DFT results

With LAK, we obtain for a P dopant on a C site (next to 6 Ta) in Zr₃Ta₄C₇ in C2/m, no. 12 (dopant: P, 4.76%) a N(E) within ~0.4 eV of EF of 0.268 states/eV per atom.